Simulation summary

Q: What does r2SCAN+U shifted to the HSE06 gap give for CaAgNiF6 (C2/c)?
A: The calculated excess of the optical onset over the energy gap is 0.11 eV, the optical absorption edge at 10 μm⁻¹ (direct transitions only) is 2.21 eV, the optical absorption coefficient for vertical transitions at a wavelength of 589 nm is 8.1 per μm and the theoretical maximum power conversion efficiency of a 0.5 μm thick solar cell from direct absorption is 21.7 %.

Q: What does r2SCAN+rVV10 give for Tl2ReO2F4 (C2/m, no. 12)?
A: The cell volume per atom is 15.9 Å^3/atom.

Task: estimate the r2SCAN meta-GGA result for La3Pt8Bi (R3m, no. 160).
Answer: real part of the dielectric constant at a wavelength of 633 nm 7.6 and imaginary dielectric function ε_2(633 nm) 24

Task: estimate the r2SCAN meta-GGA result for Mg2Cu6P5 (I4/mmm, no. 139).
Answer: color coordinate L* 70, color coordinate a* 0.00, CIELAB b* (+ yellow, − blue) -6 and CIELAB chroma C* 6

Q: What does r2SCAN+U give for CeYb(PO4)2 (C2, no. 5)?
A: The net magnetization is 0.00 μB/atom.

Task: estimate the r2SCAN meta-GGA result for YMn3Al9 (C2/m, no. 12).
Answer: log-log slope of magnetic moment versus volume 1.67 and bulk modulus (K) 91.6 GPa

Q: What does r2SCAN+rVV10 give for C15H19NO4S (P2_1, no. 4)?
A: The NN H–O separation is 1.01 Å, the NN C–H separation is 1.08 Å, the NN C–O separation is 1.22 Å, the NN C–N separation is 1.35 Å, the shortest C–C distance is 1.39 Å and the NN C–S separation is 1.81 Å.

Task: estimate the r2SCAN meta-GGA result for Ca6Au5Bi (Cmmm) (remark: metallic, and in good metals electrons carry most of the heat).
Answer: B/G 2.18, P-wave velocity V_P 3.21 km/s, transverse speed of sound 1.71 km/s, average speed of sound 1.91 km/s, T_D 196 K and κ_min 0.44 W m⁻¹ K⁻¹